Computed values

1. Pd5Mg2Sb (Pbam): r2SCAN volume 16 Å³ per atom
2. VLi2F6 (P42/mnm): HSE06 highest vibration at Γ, without the longitudinal shift, in HSE06 697 cm⁻¹, strength of the strongest infrared line in HSE06 1132 km/mol per formula unit, strength per volume of all the infrared lines in HSE06 39.77 km/mol per Å³, share of the strongest infrared line in the strength of all, in HSE06 30 %, frequency of the strongest infrared line in HSE06 554 cm⁻¹
3. Ca2PbSnTe4 (R-3m), temperature: 300: Boltzmann equation in r2SCAN+rVV10 mean lattice thermal conductivity at 300 K by the Boltzmann equation in r2SCAN 1.60 W/(m K), lattice thermal conductivity in its worst direction at 300 K by the Boltzmann equation in r2SCAN 1.52 W/(m K), ratio of the best direction's lattice thermal conductivity to the worst's at 300 K by the Boltzmann equation in r2SCAN 1.08, mean width of the phonons, as a share of their frequency, at 300 K by the Boltzmann equation in r2SCAN 2.56 %, share of the lattice thermal conductivity that is tunnelling between modes at 300 K by the Boltzmann equation in r2SCAN 10.40 %
4. MgTeO4 (001) surface (P21/c): r2SCAN surface energy 1.2 J/m²
5. paraelectric SBT (I4/mmm): the Bethe-Salpeter equation (on r2SCAN's bands) binding energy of the lowest singlet exciton by the Bethe-Salpeter equation 0.239 eV, separation of the lowest singlet from the first that isn't dark 6 meV
6. Al7BN8 (Cm): r2SCAN electronic permittivity 4.34, lowest optical vibration at Γ 241 cm⁻¹, highest vibration at Γ, with the longitudinal shift 959 cm⁻¹, mean frequency of the polar vibrations 566 cm⁻¹
7. ZrTe4 (P4/mcc): r2SCAN+rVV10 free path beyond which half of the heat is carried at 300 K by the Boltzmann equation in r2SCAN 55.6 nm, share of the heat-carrying phonons' scattering that is by four-phonon collisions at 300 K by the Boltzmann equation in r2SCAN 3.5 %
8. CdGe2O5 (P-1): HSE06 calculated least direct gap 3.86 eV
9. distrontium germanide (Fm-3m): r2SCAN shear modulus 19 GPa, Young's modulus 48 GPa
10. PtAg7 (Fm-3m), (211) surface: r2SCAN surface energy 1.2 J/m²
11. Sn2Ca3O7 (Cmc21): HSE06 volume 13 Å³ per atom
12. ZrHf2N2 (R-3m): r2SCAN volume 14 Å³ per atom
13. Ba3GeO4 (Pnma): r2SCAN net magnetic moment 0.0 μB per atom
14. WNa4O5 (P-1): r2SCAN volume 12 Å³ per atom
15. chalcopyrite silver aluminum disulfide: r2SCAN+rVV10 lattice thermal conductivity along a at 300 K by the Boltzmann equation in r2SCAN 1.17 W/(m K), lattice thermal conductivity along b at 300 K by the Boltzmann equation in r2SCAN 1.17 W/(m K), lattice thermal conductivity along c at 300 K by the Boltzmann equation in r2SCAN 1.00 W/(m K), free path beyond which half of the heat is carried at 300 K by the Boltzmann equation in r2SCAN 5.1 nm, mean lattice thermal conductivity with one isotope of each element at 300 K by the Boltzmann equation in r2SCAN 1.12 W/(m K), share of the heat-carrying phonons' scattering that is by four-phonon collisions at 300 K by the Boltzmann equation in r2SCAN 32.3 %
16. InCo4CuSe8 (F-43m): r2SCAN formation energy -0.4 eV per atom
17. Mn3O4 (I41/amd): r2SCAN+U free path beyond which half of the heat is carried at 300 K by the Boltzmann equation in r2SCAN+U 59.2 nm, share of the heat-carrying phonons' scattering that is by four-phonon collisions at 300 K by the Boltzmann equation in r2SCAN+U 5.0 %
18. Sc6Se2S3 (C2/m): r2SCAN resistivity at 300 K of a square wire 8 nm wide in r2SCAN, with any correction for spin-orbit coupling 66.3 μΩ cm, Drude lifetime of the electrons at 300 K in r2SCAN, with any correction for spin-orbit coupling 13.1 fs, phonon-limited resistivity at 77 K by Ziman's formula in r2SCAN, with any correction for spin-orbit coupling 7.76 μΩ cm, plasma energy in r2SCAN 2.53 eV, rise of the phonon-limited resistivity with temperature at 300 K in r2SCAN, with any correction for spin-orbit coupling 0.375 % per K, ratio of the highest to the lowest resistivity by direction in r2SCAN, with any correction for spin-orbit coupling 2.14
19. Al14Ca11O32 (C2): r2SCAN depth of absorption at 30.4 nm by TDDFT 20.1 nm, depth of absorption at 58.4 nm by TDDFT 12.8 nm, reflectance at 30.4 nm by TDDFT 1.37 %, reflectance at 58.4 nm by TDDFT 3.97 %
20. GaGeO3 (P-31m): r2SCAN formation energy -1.8 eV per atom
21. Mg3ZnSe4 (Pmn21): HSE06 calculated least direct gap 3.31 eV, density 3.69 g/cm³, energy above competing phases 8 meV/atom
22. Nb2MnMg2O8 (C2/c): r2SCAN+U shear modulus 64 GPa, Young's modulus 166 GPa
23. orthorhombic magnesium germanium nitride (Pna21): r2SCAN shear modulus 92 GPa, Young's modulus 232 GPa
24. Gd2Zr2O7 (Fd-3m): r2SCAN, with HSE06's ε∞ highest vibration at Γ, with the longitudinal shift 769 cm⁻¹, width of negative permittivity between 770 and 1250 cm⁻¹ 0 cm⁻¹